Task: estimate the transition-state theory on rev-vdW-DF2//r²SCAN+rVV10 result for the reaction [C2H3O2]* + RuCpEt(CO)2 → [C2H3O2]Ru(C5H5)Et(CO)* + CO (RuCpEt(CO)2 = dicarbonyl(cyclopentadienyl)(ethyl)ruthenium) at a full inhibitor layer of acetic acid (bound by AcOH → C2H3O2* + ½ H2; 5.6 per nm²), less one molecule per cell, on pristine (100) surface of TiN (1.78 nm² cell, gas at 10 Pa) (remark: not checked against measurements; from a constrained structure, not a true saddle; with estimated vibrations).
Answer: common logarithm of the forward reaction rate coefficient (per second, from the adsorbed state) at 250 °C -22.5

Task: estimate the transition-state theory on r²SCAN+rVV10 result for the reaction MoF6 → MoF5* + F* at a full inhibitor layer of ethanol (bound by EtOH + OH* → C2H5O* + H2O; 5.4 per nm²), less one molecule per cell, on OH-terminated amorphous Al₂O₃ (7.2 OH nm⁻²) (1.11 nm² cell, gas at 10 Pa) (remark: not checked against measurements; one patch of a glass that a learned potential made; the inhibitors move aside, over an unknown barrier; the slab has a lower form; with estimated vibrations).
Answer: common logarithm of the forward reaction rate coefficient (per second, from the adsorbed state) at 400 °C 3.7

Q: What does transition-state theory on rev-vdW-DF2//r²SCAN+rVV10 give for the reaction Hf(NMe2)4 → Hf(NMe2)3* + NMe2* (Hf(NMe2)4 = tetrakis(dimethylamido)hafnium) at a full inhibitor layer of butyltrihydroxysilane (bound by Si(nBu)(OH)3 → SiC4H11O3* + ½ H2; 5.4 per nm²), less one molecule per cell, on pristine Cu(111) (1.48 nm² cell, gas at 10 Pa) (remark: not checked against measurements; a surface atom is drawn up, over an unknown barrier; from a constrained structure, not a true saddle; the inhibitors move aside, over an unknown barrier; the reference layer relaxed to a lower form; with estimated vibrations)?
A: The common logarithm of the forward reaction rate coefficient (per second, from the adsorbed state) at 250 °C is -28.0.

Task: estimate the transition-state theory on rev-vdW-DF2//r²SCAN+rVV10 result for the reaction Ru(EtCp)2 → Ru(EtCp)* + EtCp* (Ru(EtCp)2 = bis(ethylcyclopentadienyl)ruthenium) at a full inhibitor layer of butanethiol (bound by BuSH → C4H9S* + ½ H2; 6.1 per nm²) on pristine W(110) (1.48 nm² cell, gas at 10 Pa) (remark: not checked against measurements; from a constrained structure, not a true saddle; the inhibitors move aside, over an unknown barrier; with estimated vibrations).
Answer: common logarithm of the forward reaction rate coefficient (per second, from the adsorbed state) at 250 °C -88.5

Task: estimate the transition-state theory on ωB97M-V//r²SCAN+rVV10 result for the reaction Si(OH)(OtBu)3 → C12H27O4Si* + H* (by O-H scission; Si(OH)(OtBu)3 = tris(tert-butoxy)(hydroxy)silane) at a full inhibitor layer of (dimethylamino)trimethylsilane (bound by SiMe3(NMe2) + H* → SiC3H9* + C2H7N; 2.8 per nm²), less one molecule per cell, on OH-terminated amorphous SiO₂ (4.1 OH nm⁻²) (1.45 nm² cell, gas at 10 Pa) (remark: not checked against measurements; one patch of a glass that a learned potential made; the slab has a lower form; with estimated vibrations).
Answer: common logarithm of the forward reaction rate coefficient (per second, from the adsorbed state) at 250 °C -3.1

Q: What does transition-state theory on HSE06-D3(BJ)//r²SCAN+rVV10 give for the reaction acetone → C3H5O* + H* (as an enolate) on OH-terminated amorphous HfO₂ (6.7 OH nm⁻²) (1.19 nm² cell, gas at 10 Pa) (remark: r2SCAN+rVV10 missed its lab check on sticking probabilities; one patch of a glass that a learned potential made; with estimated vibrations)?
A: The common logarithm of the forward reaction rate coefficient (per second, from the adsorbed state) at 250 °C is 3.4.

Task: estimate the transition-state theory on optB88-vdW//r²SCAN+rVV10 result for the reaction [C4H9S]* + Ru(acac)2(CO)2 → [C4H9S]Ru(acac)2(CO)* + CO (Ru(acac)2(CO)2 = bis(acetylacetonato)dicarbonylruthenium) at a full inhibitor layer of butanethiol (bound by BuSH → C4H9S* + ½ H2; 5.7 per nm²), less one molecule per cell, on pristine Ru(0001) (1.57 nm² cell, gas at 10 Pa) (remark: not checked against measurements; from a constrained structure, not a true saddle; with estimated vibrations).
Answer: common logarithm of the forward reaction rate coefficient (per second, from the adsorbed state) at 250 °C -33.4

Task: estimate the transition-state theory on HSE06-D3(BJ)//r²SCAN+rVV10 result for the reaction Ge-H* + MoO2Cl2 → Ge-(MoO2Cl2·H)* on 2×1 reconstruction of the Si₀.₅Ge₀.₅ (100) surface terminated with one hydrogen per dimerized atom (1.22 nm² cell, gas at 10 Pa) (remark: r2SCAN+rVV10 missed its lab check on sticking probabilities; one random arrangement of the alloy; with estimated vibrations).
Answer: common logarithm of the forward reaction rate coefficient (per second, from the adsorbed state) at 250 °C 2.6